Computed values

compound; space group; case; theory; remark; result
Al₂CuSe₄; P4̄2m, No. 111; phosphorus replacing selenium, substitution level 1/16; r2SCAN+SOC; -; N(E) within ~0.4 eV of EF 0.438 states/eV per atom
In₅CuPd₆; C2/m, No. 12; neutral indium-site vacancy (site 1 of 3), 24-atom supercell; BEEF-vdW; -; N(E) within ~0.4 eV of EF 0.386 states/eV per atom
CuUC₂; P4/nmm, No. 129; -; PBEsol+SOC; -; computed bandgap 0.0 eV
InAl3As4; Pmm2; -; GGA-PBEsol; -; "GH 35.78 GPa; Young's modulus (Voigt–Reuss–Hill average) 91.30 GPa; Voigt-Reuss-Hill Poisson ratio ν_VRH 0.276; empirical-model Hv 5.403 GPa; polycrystalline longitudinal elastic wave velocity vl 5.205 km s⁻¹; transverse elastic wave velocity in the polycrystal 2.896 km s⁻¹"
In₄PAsSb₂; P3m1, No. 156; (112̄0)-oriented surface, 4.4 Å thick film; r²SCAN; -; "mean nearest-neighbour distance 2.627 Å; slab thickness between the outermost nuclei 3.121 Å; minimum nearest-neighbour distance 2.491 Å"
Ag₂SrTe₂; P3̄m1, No. 164; (101̄1)-oriented surface, 7.1 Å thick film; N12; -; CBM depth below vacuum 2.9 eV
Al₂InB₂As₅; R3m, No. 160; (112̄0)-oriented surface, 3.8 Å thick film; HSE; -; CBM depth below vacuum 3.8 eV
In2ZrBr6; R-3; -; rev-vdW-DF2; -; bulk modulus 15 GPa
TaHf₂VC₄; R3̄m, No. 166; neutral vanadium-site vacancy, vs. pure elements, 32 atoms/cell; WC; doubtful: it includes the strain energy of another functional's geometry; E_form 6.8 eV
CuGeO₃; P2₁/c, No. 14; (010)-oriented surface, 6.8 Å thick film; HSE; -; "mean nearest-neighbour distance 1.747 Å; slab thickness between the outermost nuclei 6.400 Å; minimum nearest-neighbour distance 1.686 Å"
Ru₂BaAsP; I4mm, No. 107; lead replacing arsenic, substitution level 1/5; MACE-MPA-0 (machine-learned potential); -; substitution energy E_sub 2.2 eV
Ba3Fe3Si2TaO14; P321; neutral Fe vacancy, 46-atom cell, from the pure elements; HSE; "not the ground state; doubtful: two programs disagree under PBEsol"; E_form 9.0 eV
Pd2AgSn2; P-3m1; -; r²SCAN; -; mean atomic volume 20 Å3/atom
In₂PtRhBa; P4/nmm, No. 129; (100)-oriented surface, 4.6 Å thick film; GGA-PBEsol; -; N(E) within ~0.2 eV of EF 0.598 states/eV per atom
Cd5S3Te2; R3m; (11-20) surface, 6.4 Å film; HSE; -; CBM depth below vacuum 3.7 eV
Zn2ZrTiSn2O10; Cm; -; HSE; -; "mean separation ⟨d⟩ between titanium and its 6 closest neighbors 1.991 Å; mean separation ⟨d⟩ between tin and its 6 closest neighbors 2.062 Å"
Nb2Co3Sn; P63/mmc; (10-10) surface, 12.9 Å film; HSE; -; electron work function 4.2 eV
Ti2WRh; P4/mmm; (110) surface, 6.6 Å film; HSE; -; N(E) within ~0.2 eV of EF 0.929 states/eV per atom
Bi₂YbO₄I; P4/mmm, No. 123; sulfur replacing oxygen, substitution level 1/16; r²SCAN; -; "a-axis lattice constant 3.945 Å; unit-cell parameter c 9.742 Å; average distance from the dopant site to its 4 nearest neighbors 2.573 Å; lattice volume change on a per-atom basis 3.091 %"
Cs2OsCl6; Fm-3m; neutral Cl vacancy, 36-atom cell; GGA-PBEsol; -; "N(E) within ~0.4 eV of EF 0.499 states/eV per atom; electron spin polarization in an energy window around EF -80.71 %; net spin magnetic moment per cell 7.001 μB; largest on-site spin moment 1.322 μB"
V3Ru4Ni; I4/mmm; -; HSE; doubtful: it includes the strain energy of another functional's geometry; ΔEf -0.3 eV per atom
TaZr₂HfSe₈; C2/m, No. 12; chlorine replacing selenium (site 4 of 4), substitution level 1/16; LDA; -; N(E) within ~0.4 eV of EF 0.390 states/eV per atom
Nb₄SbSe₈; F4̄3m, No. 216; (001)-oriented surface, 10.6 Å thick film; r²SCAN; -; N(E) within ~0.2 eV of EF 0.460 states/eV per atom
AlAsS₄; I4̄, No. 82; -; evGW0@r2SCAN; -; computed bandgap 3.6 eV